Computed values

- MnBiSbTe₄, 2D sheet: HSEsol calculated band gap 1.04 eV
- Ni₄Bi₃Sb (space group P-6m2, hexagonal), -3% uniaxial strain along [1-100]: PBEsol calculated band gap 0.00 eV
- LiHNb₂O₆ (space group R3, rhombohedral), at 1.5 GPa: mBJ calculated band gap 3.74 eV
- CdZnSn₂O₆ (space group R3, rhombohedral): WC calculated band gap 1.15 eV